Relaxed structures from a DFT study of SiMe4 adsorbed on bare monoclinic HfO2(001)

They can include metastable forms and reference structures, such as a clean host or a free molecule. Learned potentials proposed many of the starting structures, and made any amorphous part.

A slab (C4H12Hf32O64Si), relaxed in r2SCAN+rVV10 with the first 24 atoms held:
113
Lattice="10.179 0 0 0 10.3684 0 0 0 31" pbc="T T F"
O 4.043 3.686 5
O 9.132 3.686 5
O 4.043 8.87 5
O 9.132 8.87 5
O 1.29 1.035 5.263
O 6.38 1.035 5.263
O 1.29 6.219 5.263
O 6.38 6.219 5.263
Hf 2.806 4.949 5.895
Hf 7.896 4.949 5.895
Hf 2.806 10.133 5.895
Hf 7.896 10.133 5.895
Hf 0.106 2.399 6.099
Hf 5.196 2.399 6.099
Hf 0.106 7.583 6.099
Hf 5.196 7.583 6.099
O 1.55 3.67 6.667
O 6.64 3.67 6.667
O 1.55 8.854 6.667
O 6.64 8.854 6.667
O 3.633 1.3 6.998
O 8.723 1.3 6.998
O 3.633 6.484 6.998
O 8.723 6.484 6.998
O 3.925 3.967 7.594
O 9.015 3.965 7.593
O 3.928 9.151 7.59
O 9.013 9.152 7.599
O 0.872 1.603 7.989
O 5.964 1.6 7.987
O 0.874 6.785 7.987
O 5.964 6.785 7.983
Hf 2.462 2.816 8.471
Hf 7.552 2.817 8.474
Hf 2.465 8.001 8.469
Hf 7.549 8.001 8.474
Hf 4.746 0.237 8.818
Hf 9.833 0.241 8.821
Hf 4.744 5.425 8.816
Hf 9.836 5.42 8.815
O 1.23 4.176 9.294
O 6.318 4.18 9.289
O 1.235 9.371 9.282
O 6.32 9.364 9.295
O 3.198 1.324 9.727
O 8.281 1.318 9.733
O 3.197 6.509 9.724
O 8.29 6.505 9.721
O 3.583 3.865 10.209
O 8.674 3.854 10.209
O 8.677 9.049 10.221
O 3.596 9.052 10.199
O 0.459 6.182 10.649
O 5.56 6.204 10.637
O 0.459 1.005 10.657
O 5.552 1.01 10.653
Hf 2.038 4.944 11.122
Hf 7.136 4.958 11.11
Hf 2.046 10.135 11.109
Hf 7.136 10.143 11.125
Hf 4.318 2.378 11.465
Hf 9.399 2.361 11.484
Hf 4.33 7.565 11.46
Hf 9.419 7.557 11.463
O 5.892 3.613 11.942
O 0.849 8.746 11.915
O 0.811 3.584 11.955
O 5.935 8.766 11.955
O 2.844 1.231 12.347
O 2.86 6.413 12.337
O 7.942 6.424 12.338
O 7.935 1.216 12.365
O 3.143 3.893 12.932
O 8.235 3.902 12.905
O 3.181 9.077 12.902
O 8.261 9.083 12.979
O 0.115 1.523 13.307
O 5.217 1.542 13.28
O 0.14 6.718 13.277
O 5.233 6.717 13.27
Hf 1.58 2.785 13.835
Hf 6.658 2.831 13.828
Hf 1.622 7.973 13.802
Hf 6.683 7.978 13.836
Hf 3.958 0.254 14.031
Hf 3.974 5.432 14.035
Hf 9.078 5.41 14.022
Hf 9.044 0.242 14.122
O 0.515 9.383 14.617
O 0.407 4.158 14.678
O 5.478 4.184 14.69
O 5.474 9.347 14.663
O 2.74 1.518 14.948
O 7.84 1.64 14.93
O 7.824 6.638 14.932
O 2.754 6.696 14.942
H 8.631 8.632 15.814
H 7.352 9.932 16.067
C 8.232 9.418 16.465
H 9.019 10.136 16.724
H 6.366 6.701 17.011
H 5.368 8.15 17.221
C 6.141 7.531 17.685
H 9.286 6.655 17.818
Si 7.681 8.521 18.047
H 5.726 7.114 18.606
C 9.078 7.405 18.585
H 9.998 7.967 18.761
H 6.546 0.141 19.002
C 7.331 9.827 19.336
H 8.83 6.875 19.508
H 8.219 0.056 19.553
H 6.999 9.374 20.273

A slab (C4H12Hf32O64Si), relaxed in r2SCAN+rVV10 with the first 24 atoms held:
113
Lattice="10.179 0 0 0 10.3684 0 0 0 31" pbc="T T F"
O 4.043 3.686 5
O 9.132 3.686 5
O 4.043 8.87 5
O 9.132 8.87 5
O 1.29 1.035 5.263
O 6.38 1.035 5.263
O 1.29 6.219 5.263
O 6.38 6.219 5.263
Hf 2.806 4.949 5.895
Hf 7.896 4.949 5.895
Hf 2.806 10.133 5.895
Hf 7.896 10.133 5.895
Hf 0.106 2.399 6.099
Hf 5.196 2.399 6.099
Hf 0.106 7.583 6.099
Hf 5.196 7.583 6.099
O 1.55 3.67 6.667
O 6.64 3.67 6.667
O 1.55 8.854 6.667
O 6.64 8.854 6.667
O 3.633 1.3 6.998
O 8.723 1.3 6.998
O 3.633 6.484 6.998
O 8.723 6.484 6.998
O 3.928 3.966 7.59
O 9.012 3.967 7.6
O 9.014 9.149 7.594
O 3.924 9.152 7.594
O 0.875 1.599 7.986
O 5.964 1.6 7.983
O 0.872 6.786 7.987
O 5.965 6.783 7.985
Hf 2.465 2.816 8.469
Hf 7.548 2.817 8.475
Hf 2.461 8.001 8.471
Hf 7.551 8.001 8.475
Hf 4.743 0.242 8.817
Hf 9.835 0.236 8.815
Hf 4.747 5.421 8.816
Hf 9.834 5.425 8.82
O 1.234 4.186 9.282
O 6.318 4.177 9.298
O 1.227 9.358 9.296
O 6.316 9.363 9.291
O 3.197 1.324 9.724
O 8.289 1.321 9.722
O 3.2 6.508 9.724
O 8.284 6.505 9.731
O 3.596 3.867 10.201
O 8.674 3.865 10.225
O 3.581 9.049 10.209
O 8.672 9.041 10.211
O 0.46 1 10.648
O 5.56 1.021 10.639
O 5.556 6.197 10.648
O 0.462 6.191 10.654
Hf 2.045 4.948 11.11
Hf 7.133 4.956 11.128
Hf 2.037 10.129 11.122
Hf 7.133 10.142 11.114
Hf 4.333 2.383 11.465
Hf 9.417 2.371 11.466
Hf 9.403 7.548 11.478
Hf 4.314 7.558 11.461
O 0.845 3.563 11.917
O 5.887 8.797 11.945
O 5.933 3.587 11.964
O 0.811 8.77 11.958
O 2.86 1.23 12.337
O 7.943 1.235 12.34
O 2.844 6.413 12.342
O 7.949 6.395 12.362
O 3.177 3.89 12.902
O 3.14 9.077 12.934
O 8.23 9.08 12.915
O 8.258 3.898 12.99
O 0.137 1.529 13.276
O 5.234 1.534 13.275
O 0.121 6.707 13.301
O 5.221 6.716 13.267
Hf 1.619 2.781 13.8
Hf 1.581 7.972 13.841
Hf 6.646 8.014 13.826
Hf 6.685 2.795 13.858
Hf 3.972 0.248 14.034
Hf 9.068 0.228 14.027
Hf 3.967 5.429 14.029
Hf 9.046 5.439 14.11
O 0.496 4.178 14.619
O 5.465 4.156 14.672
O 0.401 9.34 14.68
O 5.465 9.357 14.691
O 7.805 1.439 14.937
O 2.748 1.506 14.943
O 2.751 6.698 14.942
O 7.803 6.785 14.927
H 8.772 3.661 15.82
H 7.451 4.88 16.211
H 0.74 6.1 16.286
C 8.184 4.168 16.602
H 9.55 7.176 16.712
H 7.614 3.355 17.06
C 0.064 6.42 17.088
H 1 3.329 17.516
H 0.706 6.904 17.83
Si 9.355 4.961 17.856
C 0.42 3.669 18.377
H 10.111 2.796 18.817
H 7.588 6.279 18.987
H 1.121 4.065 19.115
C 8.327 5.541 19.305
H 7.791 4.712 19.772
H 8.953 6.006 20.07

A slab (C4H12Hf32O64Si), relaxed in r2SCAN+rVV10 with the first 24 atoms held:
113
Lattice="10.179 0 0 0 10.3684 0 0 0 31" pbc="T T F"
O 4.043 3.686 5
O 9.132 3.686 5
O 4.043 8.87 5
O 9.132 8.87 5
O 1.29 1.035 5.263
O 6.38 1.035 5.263
O 1.29 6.219 5.263
O 6.38 6.219 5.263
Hf 2.806 4.949 5.895
Hf 7.896 4.949 5.895
Hf 2.806 10.133 5.895
Hf 7.896 10.133 5.895
Hf 0.106 2.399 6.099
Hf 5.196 2.399 6.099
Hf 0.106 7.583 6.099
Hf 5.196 7.583 6.099
O 1.55 3.67 6.667
O 6.64 3.67 6.667
O 1.55 8.854 6.667
O 6.64 8.854 6.667
O 3.633 1.3 6.998
O 8.723 1.3 6.998
O 3.633 6.484 6.998
O 8.723 6.484 6.998
O 3.923 3.968 7.599
O 9.017 3.967 7.59
O 3.925 9.149 7.593
O 9.014 9.151 7.594
O 0.874 1.6 7.983
O 5.964 1.6 7.987
O 0.874 6.784 7.988
O 5.961 6.787 7.989
Hf 2.46 2.817 8.473
Hf 7.554 2.817 8.469
Hf 2.463 8 8.474
Hf 7.551 8.001 8.471
Hf 4.746 0.235 8.815
Hf 9.833 0.241 8.816
Hf 4.743 5.425 8.821
Hf 9.835 5.421 8.818
O 1.23 4.179 9.295
O 6.324 4.187 9.282
O 1.228 9.364 9.289
O 6.319 9.36 9.294
O 3.2 1.32 9.721
O 8.287 1.324 9.724
O 3.191 6.502 9.733
O 8.287 6.508 9.726
O 3.587 3.865 10.221
O 8.684 3.867 10.199
O 3.584 9.037 10.209
O 8.672 9.049 10.21
O 0.47 1.019 10.638
O 5.548 0.998 10.649
O 0.462 6.194 10.653
O 5.548 6.189 10.657
Hf 2.046 4.958 11.125
Hf 7.134 4.95 11.11
Hf 2.046 10.141 11.111
Hf 7.126 10.128 11.122
Hf 4.328 2.372 11.464
Hf 9.418 2.38 11.46
Hf 4.309 7.545 11.485
Hf 9.407 7.562 11.465
O 5.937 3.562 11.915
O 0.802 8.797 11.943
O 0.845 3.58 11.954
O 5.9 8.768 11.956
O 2.853 1.238 12.338
O 7.948 1.229 12.337
O 7.932 6.415 12.347
O 2.844 6.398 12.365
O 8.269 3.892 12.902
O 3.145 9.084 12.906
O 8.232 9.077 12.933
O 3.17 3.897 12.978
O 0.143 1.531 13.27
O 5.229 1.533 13.276
O 0.127 6.726 13.28
O 5.203 6.706 13.307
Hf 1.593 2.793 13.836
Hf 6.709 2.789 13.803
Hf 1.567 8.014 13.829
Hf 6.669 7.967 13.836
Hf 3.989 0.224 14.022
Hf 9.062 0.247 14.036
Hf 9.047 5.437 14.031
Hf 3.952 5.425 14.122
O 5.6 4.197 14.619
O 0.384 4.163 14.659
O 5.497 9.341 14.679
O 0.386 9.367 14.691
O 2.735 1.451 14.931
O 7.842 1.512 14.942
O 7.828 6.701 14.948
O 2.748 6.821 14.931
H 3.529 3.443 15.805
H 2.252 4.745 16.065
C 3.125 4.219 16.465
H 3.915 4.926 16.741
H 1.211 1.506 16.952
H 0.235 2.968 17.179
C 0.995 2.331 17.637
H 4.12 1.402 17.747
Si 2.552 3.289 18.021
C 3.928 2.137 18.533
H 0.573 1.907 18.551
H 4.859 2.677 18.722
H 1.439 5.265 19.026
C 2.216 4.566 19.343
H 3.671 1.589 19.443
H 3.111 5.146 19.577
H 1.878 4.091 20.267

A slab (C4H12Hf32O64Si), relaxed in r2SCAN+rVV10 with the first 24 atoms held:
113
Lattice="10.179 0 0 0 10.3684 0 0 0 31" pbc="T T F"
O 4.043 3.686 5
O 9.132 3.686 5
O 4.043 8.87 5
O 9.132 8.87 5
O 1.29 1.035 5.263
O 6.38 1.035 5.263
O 1.29 6.219 5.263
O 6.38 6.219 5.263
Hf 2.806 4.949 5.895
Hf 7.896 4.949 5.895
Hf 2.806 10.133 5.895
Hf 7.896 10.133 5.895
Hf 0.106 2.399 6.099
Hf 5.196 2.399 6.099
Hf 0.106 7.583 6.099
Hf 5.196 7.583 6.099
O 1.55 3.67 6.667
O 6.64 3.67 6.667
O 1.55 8.854 6.667
O 6.64 8.854 6.667
O 3.633 1.3 6.998
O 8.723 1.3 6.998
O 3.633 6.484 6.998
O 8.723 6.484 6.998
O 3.923 3.968 7.599
O 9.017 3.967 7.59
O 3.925 9.149 7.593
O 9.014 9.151 7.594
O 0.874 1.601 7.983
O 5.964 1.601 7.987
O 0.874 6.785 7.987
O 5.961 6.787 7.989
Hf 2.459 2.817 8.474
Hf 7.554 2.817 8.469
Hf 2.462 8.001 8.475
Hf 7.551 8.001 8.471
Hf 4.745 0.236 8.815
Hf 9.833 0.242 8.816
Hf 4.743 5.426 8.821
Hf 9.835 5.422 8.817
O 1.23 4.18 9.295
O 6.324 4.187 9.282
O 1.228 9.364 9.289
O 6.318 9.361 9.294
O 3.199 1.321 9.722
O 8.286 1.325 9.724
O 3.191 6.503 9.733
O 8.287 6.508 9.726
O 3.586 3.865 10.221
O 8.684 3.868 10.199
O 3.584 9.038 10.209
O 8.672 9.05 10.209
O 0.47 1.02 10.637
O 5.548 0.998 10.649
O 0.462 6.195 10.653
O 5.549 6.19 10.657
Hf 2.046 4.959 11.125
Hf 7.134 4.951 11.109
Hf 2.046 10.143 11.111
Hf 7.126 10.129 11.122
Hf 4.328 2.373 11.464
Hf 9.419 2.381 11.46
Hf 4.309 7.546 11.484
Hf 9.407 7.562 11.464
O 5.937 3.563 11.915
O 0.802 8.798 11.942
O 0.846 3.581 11.954
O 5.9 8.769 11.956
O 2.85 1.242 12.339
O 7.948 1.23 12.337
O 7.933 6.416 12.347
O 2.846 6.399 12.365
O 8.269 3.894 12.902
O 3.144 9.088 12.906
O 8.232 9.078 12.933
O 3.171 3.898 12.98
O 0.143 1.532 13.27
O 5.229 1.534 13.278
O 0.128 6.726 13.28
O 5.205 6.708 13.307
Hf 1.596 2.791 13.836
Hf 6.709 2.79 13.802
Hf 1.567 8.017 13.828
Hf 6.669 7.97 13.836
Hf 3.987 0.226 14.024
Hf 9.062 0.248 14.035
Hf 9.047 5.439 14.03
Hf 3.954 5.426 14.122
O 5.601 4.199 14.618
O 0.383 4.163 14.66
O 5.496 9.342 14.68
O 0.385 9.368 14.69
O 2.731 1.451 14.933
O 7.843 1.514 14.942
O 7.829 6.703 14.948
O 2.749 6.827 14.929
H 2.289 4.697 15.93
H 3.582 3.386 15.953
C 3.132 4.241 16.464
H 3.893 4.99 16.711
H 1.376 1.545 17.13
H 0.22 2.885 17.068
C 0.993 2.409 17.677
Si 2.368 3.604 18.082
H 0.957 5.614 18.402
H 4.115 1.9 18.5
H 0.521 2.05 18.596
C 1.703 5.087 19.002
C 3.715 2.752 19.055
H 2.495 5.799 19.244
H 4.545 3.428 19.272
H 1.225 4.789 19.938
H 3.334 2.377 20.007
